When monoclinic PtPd2NiSi4 [#6] is calculated with GGA-PBE, the smallest first-neighbour distance of platinum is 2.464 Å and the first-shell Pt bond distance (max.) is 2.914 Å.
We ran GGA-PBE on monoclinic Pt3NiSi4 [#6] and found that its smallest first-neighbour distance of platinum is 2.363 Å and its first-shell Pt bond distance (max.) is 2.931 Å.
We ran GGA-PBE on monoclinic Co2PtNiSi4 [#6] and found that its smallest first-neighbour distance of platinum is 2.398 Å and its first-shell Pt bond distance (max.) is 2.850 Å.
We ran GGA-PBE on monoclinic Co2Pt2PdNi [#12] and found that its smallest first-neighbour distance of platinum is 2.634 Å and its first-shell Pt bond distance (max.) is 2.701 Å.
We ran GGA-PBE on Fe2Pt3Ni3 [C2/m] and found that its smallest first-neighbour distance of platinum is 2.597 Å and its first-shell Pt bond distance (max.) is 2.767 Å.
We ran GGA-PBEsol on monoclinic PtPd4CoSi3 [#6] and found that its smallest first-neighbour distance of platinum is 2.539 Å and its first-shell Pt bond distance (max.) is 2.832 Å.
When monoclinic CoPt2NiSi4 [#6] is calculated with GGA-PBEsol, the smallest first-neighbour distance of platinum is 2.367 Å and the first-shell Pt bond distance (max.) is 2.805 Å.
We ran r2SCAN meta-GGA on monoclinic Ir2PtPdSi4 [#6] and found that its smallest first-neighbour distance of platinum is 2.439 Å and its first-shell Pt bond distance (max.) is 2.996 Å.
When monoclinic IrPt3Ge2Si2 [#6] is calculated with GGA-PBE, the smallest first-neighbour distance of platinum is 2.394 Å and the first-shell Pt bond distance (max.) is 3.181 Å.
We ran GGA-PBEsol on monoclinic PtNi3SiGe3 [#6] and found that its smallest first-neighbour distance of platinum is 2.347 Å and its first-shell Pt bond distance (max.) is 2.800 Å.
We ran GGA-PBE on monoclinic CoPt2PdSi4 [#6] and found that its smallest first-neighbour distance of platinum is 2.411 Å and its first-shell Pt bond distance (max.) is 2.941 Å.
When PdPtGeSi [Pm] is calculated with GGA-PBEsol, the smallest first-neighbour distance of platinum is 2.415 Å and the first-shell Pt bond distance (max.) is 2.936 Å.
When monoclinic IrPt7Si8 [#6] is calculated with r2SCAN meta-GGA, the smallest first-neighbour distance of platinum is 2.409 Å and the first-shell Pt bond distance (max.) is 2.946 Å.
We ran r2SCAN meta-GGA on monoclinic HfPtSe2Te2 [#10] and found that its smallest first-neighbour distance of platinum is 2.557 Å and its first-shell Pt bond distance (max.) is 2.759 Å.
We ran GGA-PBE on Ru4PtCu4Al3 [Cm] and found that its smallest first-neighbour distance of platinum is 2.392 Å and its first-shell Pt bond distance (max.) is 2.660 Å.
When monoclinic TiPt3Si3Ge [#6] is calculated with GGA-PBE, the smallest first-neighbour distance of platinum is 2.419 Å and the first-shell Pt bond distance (max.) is 2.939 Å.